[DFT-PBE] HfNiSi4 (No. 166) (remark: doubtful: it includes the strain energy of another functional's geometry): ΔEf = -0.3 eV per atom
[LAK] HgPbSeTe (No. 160) (remark: doubtful: it includes the strain energy of another functional's geometry): ΔEf = -0.2 eV per atom
[PW91] YScP2 (P4/mmm): ΔEf = -1.6 eV per atom
[DFT-PBE] NbO4V, 2D sheet: ΔEf = -2.1 eV per atom
[SevenNet-l3i5 (machine-learned potential)] Ag2O21Sb8 (No. 12): ΔEf = -1.1 eV per atom
[PET-MAD-S 1.6 (machine-learned potential)] Hf2N4NbTa (No. 156), P3m1-type order, 10% pairs of dissimilar atoms: ΔEf = -1.6 eV per atom
[MACE-MPA-0 (machine-learned potential)] L12-ordered AuNi3: ΔEf = 0.1 eV per atom
[DFT-r2SCAN] NaCuBr2 (R-3m): ΔEf = -1.1 eV per atom
[revPBE] GePtSSe (No. 99) (remark: doubtful: it includes the strain energy of another functional's geometry): ΔEf = 0.0 eV per atom
[DFT-PBE] VFeP2S6 (C2) (remark: doubtful: it includes the strain energy of another functional's geometry): ΔEf = -0.4 eV per atom
[PET-OMat-S (machine-learned potential)] MoN2Ru2Ti (No. 99): ΔEf = 0.1 eV per atom
[DFT-PBEsol] Al3N8V3 (No. 174) (remark: doubtful: it includes the strain energy of another functional's geometry): ΔEf = -0.9 eV per atom
[vdW-DF-cx] Ge3Si (No. 115): ΔEf = 0.0 eV per atom
[MACE-MPA-0 (machine-learned potential)] Al2B4N5P (P3m1) (remark: doubtful: it includes the strain energy of another functional's geometry): ΔEf = -0.4 eV per atom
[PBE+D3] Al2O5Si (No. 63): ΔEf = -2.9 eV per atom; vs measured: Al2O5Si (sillimanite, Pnma): formation enthalpy = -2587.8 kJ/mol (298 K)
[DFT-r2SCAN] Pb3ZrTi2O9 (Pm): ΔEf = -2.6 eV per atom
[PET-OMat-S (machine-learned potential)] LiMg14Zr (No. 38): ΔEf = 0.0 eV per atom
[PET-OMat-S (machine-learned potential)] NiPdSi (No. 189): ΔEf = -0.6 eV per atom
[DFT-PBE] La2MgO4 (No. 139) (remark: doubtful: it includes the strain energy of another functional's geometry): ΔEf = -3.1 eV per atom
[DFT-r2SCAN] Br2SiTe (No. 12) (remark: doubtful: it includes the strain energy of another functional's geometry): ΔEf = -0.1 eV per atom
[SevenNet-l3i5 (machine-learned potential)] pyrite-type HInO2, starting from the P213 structure: ΔEf = -1.3 eV per atom
[DFT-PBE] SnS2 (tin disulfide), 2D sheet: ΔEf = -0.4 eV per atom
[DFT-PBE] PbO, sheet: ΔEf = -1.1 eV per atom
[rev-vdW-DF2] MoReS4 (No. 187): ΔEf = -0.7 eV per atom